DFT-r2SCAN predicts that Ba2NbSnO6 (P4/mmm) (remark: doubtful) has a density of states within about 0.2 eV of the Fermi level of 0.115 states/eV per atom.
PET-OMat-S+D3(BJ) (machine-learned potential) gives Al4TeSeS2 (P3m1, no. 156) (remark: without LO-TO splitting) a top optical phonon of 464 cm⁻¹.
DFT-PBE predicts that ZrSnTe4 (P3m1, no. 156) (fixed TiSnTe4 cell) has a density of states within about 0.2 eV of the Fermi level of 0.438 states/eV per atom.
DFT-PBEsol gives Bi2FeAlO6 (R3) (+2.25% uniaxial strain along [0001]) (remark: not the ground state) a net moment of 0.50 μB per atom.
DFT-PBEsol predicts that IrNi5Cu2Al8 (Cmmm) (-1% biaxial strain in the (001) plane) has a longest distance from Cu to its first shell of neighbours of 2.523 Å and a strain normal to the (001) plane of 0.713 %.
AM05 gives FeB-type TiSi a volume of 14.5 Å³ per atom.
DFT-PBEsol gives Heusler Co2MnGa (P = 12 GPa) a net moment of 1.01 μB per atom. Experiment gives Co2MnGa (cubic Heusler, Fm-3m) at ambient pressure a saturation moment per atom of 1.01 μB.
DFT-PBE predicts that Li4SrS2Br2 (P4/mmm, no. 123) has a lowest optical phonon at the zone centre (negative if imaginary) of 33.25 cm⁻¹ and a mean electronic relative permittivity of 3.444.
PET-OMat-S (machine-learned potential) gives MoRuSi (F-43m, no. 216) (remark: without LO-TO splitting) a top optical phonon of 306 cm⁻¹.
DFT-PBEsol predicts that SrSnO3 (P4/mbm, no. 127) has a hole mass (harmonic mean over directions) of 0.997 m_e.
DFT-PBE gives LiMg2Ga (Fm-3m) an energy of formation of -0.17 eV per atom.
PET-OMAD-S (machine-learned potential) predicts that CsTlF3 (Fm-3m, no. 225) (under biaxial strain of -1.6% in the (110) plane) has an energy relative to the unstrained cell of 1.716 meV/atom and a mean in-plane stress, positive in tension of -0.833 GPa.
DFT-PBE gives CdHg2ZnS4 (Cm, no. 8) (+1.5% shear, axes [010] and [100]) a mean distance to the nearest neighbour of 2.468 Å, a shortest distance from S to its first shell of neighbours of 2.357 Å and a longest distance from S to its first shell of neighbours of 2.617 Å.
rev-vdW-DF2 gives MnNiSb2S6 (C2, no. 5) a density of states within about 0.2 eV of the Fermi level of 0.504 states/eV per atom, a spin polarisation near the Fermi level of 15.66 % and a largest spin moment on one atom of 2.449 μB.
DFT-PBEsol predicts that Tl2Y2S3O (Pm, no. 6) (+2% biaxial strain parallel to (001), zero out-of-plane strain) has a computed band gap of 1.35 eV.
EAM (force field) gives Mg6AuPd (P4/mmm, no. 123) a shear modulus (Hill average) of 22.29 GPa, a Young's modulus (Hill average) of 58.99 GPa, an elastic constant C11 of 69.88 GPa, an elastic constant C12 of 48.46 GPa, an elastic constant C13 of 48.48 GPa and an elastic constant C33 of 69.50 GPa.